Simulation summary

Formula; Space group; Case; Functional; Remark; Nearest-neighbor Br-W distance (charge state 0) [angstrom]; Displacement of Br from the lattice site in charge state 0 [angstrom]
tungsten trioxide; P21/c; substitutional Br impurity at the O site (BrO), on the 4e site with 2 W neighbours at a mean 1.97 Å; DD-RSH-CAM; this charge state isn't settled; 2.50; 0.80